Compound & Symmetry & System & Method & Remark & Result \\
\hline
Cu$_{4}$Hg & I4/m, No. 87 & - & r²SCAN & - & lowest q = 0 optical phonon frequency ν$_{opt}$ (minus sign if imaginary) 103.5 cm^-1 \\
MgMn2O3 & Immm & on the lattice of MgCu2O3 & r²SCAN & - & density of states within about 0.4 eV of the Fermi energy 0.087 states/eV per atom; near-E$_{F}$ spin polarization 44.30 %; max. Γ phonon freq. (computed cell) 640.4 cm^-1; max. atomic spin moment m$_{s}$ 4.219 μ_B \\
TeSe$_{7}$O$_{18}$ & R3, No. 146 & - & LDA & doubtful: it includes the strain energy of another functional's geometry & formation energy referenced to the R$\bar{3}$ phases of Te$_{4}$O$_{9}$ and Se$_{4}$O$_{9}$ -31.25 meV/atom \\
Au$_{4}$Sc & I4/m, No. 87 & +0.8% uniaxial strain along [110] & LDA & - & density of states within about 0.2 eV of the Fermi energy 0.287 states/eV per atom \\